compound, symmetry, method, remark, result
NiAs-type magnesium telluride, P6₃/mmc, HSE06+SOC, -, ni at 600 K 2.3e+14 per cm³; ni at 900 K 2.5e+16 per cm³
In₂AgAsTe₂, I-4m2, r2SCAN+SOC, "The undoped crystal's own electrons and holes change the coefficient by 10 μV/K or more up to 10¹⁹ per cm³ at 300 K, up to 10¹⁹ at 600 K and up to 10²⁰ at 900 K, and the second set's often at heavier doping and lower temperature too. Those values, of which some even have their sign reversed, hang on the gap, and on giving electrons and holes the same relaxation time. r2SCAN usually makes a gap too narrow. HSE06 gives these bands a gap of 0.34 eV", ni at 300 K 3.2e+17 per cm³; ni at 600 K 2e+18 per cm³; ni at 900 K 6e+18 per cm³
NbSeBr₃, P2/c, HSE06+SOC, -, ni at 900 K 1.3e+16 per cm³
kesterite ZnCu₂GeTe₄, -, r2SCAN+SOC, "The undoped crystal's own electrons and holes change the coefficient by 10 μV/K or more up to 10²⁰ per cm³ at 300 K, up to 10²⁰ at 600 K and up to 10²⁰ at 900 K, and the second set's often at heavier doping and lower temperature too. Those values, of which some even have their sign reversed, hang on the overlap, and on giving electrons and holes the same relaxation time. r2SCAN can close a real gap. HSE06 gives these bands a gap of 0.37 eV", ni at 300 K 2.1e+19 per cm³; ni at 600 K 4e+19 per cm³; ni at 900 K 7.3e+19 per cm³
CuBeGaSe3, Cm, r2SCAN+SOC, "The undoped crystal's own electrons and holes change the coefficient by 10 μV/K or more up to 10¹⁸ per cm³ at 900 K, and the second set's often at heavier doping and lower temperature too. Those values hang on the gap, and on giving electrons and holes the same relaxation time. r2SCAN usually makes a gap too narrow. HSE06 gives these bands a gap of 1.78 eV", ni at 600 K 2e+15 per cm³; ni at 900 K 1.2e+17 per cm³
BeP2, C2/c, HSE06+SOC, -, ni at 900 K 9.1e+15 per cm³
orthorhombic silicon phosphide, Cmc2₁, r2SCAN+SOC, -, ni at 900 K 3e+16 per cm³
Ga₃AsS₃, Cm, HSE06+SOC, -, ni at 900 K 7.9e+14 per cm³